DFT results

HISS predicts that a Ga antisite on the N site in wurtzite gallium(III) nitride (#186) (total magnetic moment 1 μB for q = +3 and 2 μB for q = +2, metastable configuration at q = +2) (remark: one charge is never the lowest (negative U)) has a mass-weighted displacement ΔQ between the charge states (+3/+2) of 10.14 amu^½ Å and a largest displacement of an atom between the charge states (+3/+2) of 1.13 Å.